Computed values

hybrid DFT (HSE06) gives PaSbO5 (C2/c) a calculated band gap of 4.43 eV.
HSE06+D3 predicts that RbBiO2 (C2/c) has a net magnetic moment of 0.00 μB per atom.
DFT (r2SCAN) predicts that rhombohedral Sr$_{2}$Pt$_{3}$ (#166) has a density of 10.85 g/cm³, an energy above competing phases of 166 meV/atom, a cohesive energy of 4.90 eV/atom and a states at Fermi level of 0.44 per eV per atom.
DFT (r2SCAN) gives tetragonal SrCeIr$_{4}$Ge$_{4}$ (#123) a volume of 18.6 Å³ per atom.
DFT (r2SCAN) predicts that tetragonal LiSrN (#131) has a volume of 18.0 Å³ per atom.
DFT (r2SCAN) gives the (001) orthorhombic TaPd$_{2}$Cu surface (#59) (remark: on (001), O next to Ta, H to Pd and Ta) a barrier to splitting adsorbed H2O in r2SCAN of 0.59 eV, an energy of H2O's fragments side by side in r2SCAN of -1.07 eV and a transition-state energy for splitting H2O in r2SCAN of -0.13 eV.
DFT (r2SCAN) predicts that double perovskite Ba$_{2}$LuSbO$_{6}$ has a density of 7.57 g/cm³, an energy above competing phases of -120 meV/atom and a cohesive energy of 5.75 eV/atom.
DFT (r2SCAN) gives tetragonal ThSnN (#129) a bulk modulus of 77 GPa.